polar Pca2₁ phase of ZrO2 with 3.12 cat.% Sr and 3.12 cat.% W, no applied stress, one SQS realization with cell contents Zr30SrWO64 by PBEsol (remark: not checked against measurements) -> B_VRH 192 GPa, arithmetic mean of the Voigt and Reuss shear moduli 97 GPa
monoclinic (P21/c) Hf0.5Zr0.5O2 where Ta occupies 3.12% of the cation sites and N occupies 1.56% of the anion sites, no applied stress, one SQS realization with cell contents Zr16Hf15TaO63N by r2SCAN+rVV10 (remark: not checked against measurements) -> B_VRH 188 GPa, arithmetic mean of the Voigt and Reuss shear moduli 99 GPa
monoclinic P21/c HfO2 doped with 12.5% Ti on the cation sites, no applied stress, one SQS realization with cell contents Hf28Ti4O64 by r2SCAN+rVV10 (remark: not checked against measurements) -> B_VRH 187 GPa, arithmetic mean of the Voigt and Reuss shear moduli 101 GPa
lanthanum- and cerium-doped Pca2_1 ZrO2 with the two dopants on 6.25% and 3.12% of the cation sites respectively and 1.56% of the O sites vacant for charge compensation, no applied stress, one SQS realization with cell contents Zr29La2CeO63 by r2SCAN (remark: not checked against measurements) -> B_VRH 191 GPa, arithmetic mean of the Voigt and Reuss shear moduli 91 GPa
polar orthorhombic (Pca21) ZrO2 with Sr on 6.25% of the cation sites and compensating vacancies on 3.12% of the O sites, with the dopants filling adjacent cation planes in turn, normal to the polar phase's c axis, stress-free, Zr30Sr2O62 cell by r2SCAN (remark: not checked against measurements) -> B_VRH 195 GPa, arithmetic mean of the Voigt and Reuss shear moduli 88 GPa
polar o-ZrO2 with 18.8% of the cations replaced by Sb and 4.69% of the O sites left vacant as compensation, no applied stress, one SQS realization with cell contents Zr26Sb6O61 by HSE06 (remark: not checked against measurements; uncertain, as one strain is very soft) -> B_VRH 117 GPa, arithmetic mean of the Voigt and Reuss shear moduli 67 GPa
tetragonal (P42/nmc) Hf0.5Zr0.5O2 with Al on 6.25% of the cation sites and Ta on 6.25% of the cation sites, stress-free, one quasi-random Hf14Zr14Al2Ta2O64 cell by r2SCAN+rVV10 (remark: not checked against measurements; the tetragonal cell is distorted, and is tetragonal only on average) -> B_VRH 118 GPa, arithmetic mean of the Voigt and Reuss shear moduli 39 GPa
polar o-ZrO2 with 12.5% of the cations replaced by Sm and 3.12% of the O sites left vacant as compensation, no applied stress, one SQS realization with cell contents Zr28Sm4O62 by r2SCAN+rVV10 (remark: not checked against measurements; a more distorted form of the stress-free polar phase is lower) -> B_VRH 205 GPa, arithmetic mean of the Voigt and Reuss shear moduli 87 GPa
polar o-HfO2 with 6.25% of the cations replaced by Be and 3.12% of the O sites left vacant as compensation, no applied stress, one SQS realization with cell contents Hf30Be2O62 by r2SCAN (remark: not checked against measurements) -> B_VRH 198 GPa, arithmetic mean of the Voigt and Reuss shear moduli 96 GPa
polar Pca2₁ ZrO2 with cation-site La and anion-site F fractions of 12.5% and 6.25% respectively, no applied stress, one SQS realization with cell contents Zr28La4O60F4 by r2SCAN+rVV10 (remark: not checked against measurements) -> B_VRH 191 GPa, arithmetic mean of the Voigt and Reuss shear moduli 90 GPa
Al,Ga-codoped m-ZrO2 (P21/c), 3.12% Al and 3.12% Ga per cation site, compensating V_O on 1.56% of O sites, no applied stress, one SQS realization with cell contents Zr30AlGaO63 by r2SCAN+rVV10 (remark: not checked against measurements) -> B_VRH 187 GPa, arithmetic mean of the Voigt and Reuss shear moduli 84 GPa
polar o-HfO2 with 3.12% of the cations replaced by Cd and 1.56% of the O sites left vacant as compensation, no applied stress, one SQS realization with cell contents Hf31CdO63 by LDA (remark: not checked against measurements) -> B_VRH 231 GPa, arithmetic mean of the Voigt and Reuss shear moduli 112 GPa
polar o-HfO2 with 6.25% of the cations replaced by Sm and 1.56% of the O sites left vacant as compensation, no applied stress, one SQS realization with cell contents Hf30Sm2O63 by HSE06 (remark: not checked against measurements) -> B_VRH 207 GPa, arithmetic mean of the Voigt and Reuss shear moduli 106 GPa
Pb-doped m-Hf0.5Zr0.5O2 (P21/c), 6.25 cat% Pb, with 3.12% compensating O vacancies, no applied stress, one SQS realization with cell contents Hf15Zr15Pb2O62 by r2SCAN+rVV10 (remark: not checked against measurements) -> B_VRH 153 GPa, arithmetic mean of the Voigt and Reuss shear moduli 90 GPa
polar orthorhombic (Pca21) HfO2 with Lu on 3.12% of the cation sites and Ta on 3.12% of the cation sites, stress-free, one quasi-random Hf30LuTaO64 cell by HSE06 (remark: not checked against measurements) -> B_VRH 217 GPa, arithmetic mean of the Voigt and Reuss shear moduli 117 GPa
polar orthorhombic (Pca21) Hf0.5Zr0.5O2 with Sm on 12.5% of the cation sites and compensating vacancies on 3.12% of the O sites, stress-free, one quasi-random Hf14Zr14Sm4O62 cell by r2SCAN (remark: not checked against measurements; the polar phase is strongly distorted) -> B_VRH 194 GPa, arithmetic mean of the Voigt and Reuss shear moduli 87 GPa